With rev-vdW-DF2, we obtain for the band of the Si-H stretch of SiH2 bonded to N and O (2 modes per cell) at the reacting site after the step O-SiMe3* + SiH2(NEt2)2 → O-SiH2(NEt2)* + SiMe3(NEt2) (earlier: SiMe3(NMe2) binds at O-H and loses NMe2 as HNMe2) on (101)-oriented alpha-cristobalite SiO<sub>2</sub> with 4.9 Q3 Si-OH surface sites per nm² (1.6 nm² supercell) (remark: such values missed their lab check in r2SCAN+rVV10; the product may have lower forms) an intensity-weighted mean harmonic frequency of 2156 1/cm.